DFT results

When N in place of one Co atom 1.9 Å below the ferromagnetic Co(0001) surface (N relaxes off the site) is calculated with BEEF-vdW on rescaled rev-vdW-DF2 geometries (remark: the same calculation in rev-vdW-DF2 missed its lab check on pure metals), the substitution energy (N taken from gaseous NH3 minus 3/2 H2, Co returned to ferromagnetic solid Co) is 3.06 eV and the segregation energy (from the like site 4.0 Å deep, negative if this site is favored) is 0.05 eV.
We ran B2GP-PLYP-D3(BJ)//ωB97X-D3(BJ) on gaseous SiF3(Me-amd) (name: (N,N'-dimethylacetamidinato)trifluorosilane) (remark: not checked against measurements; the ion is at best metastable; a dipole-bound anion wouldn't show in this basis) and found that its adiabatic electron affinity is -0.12 eV.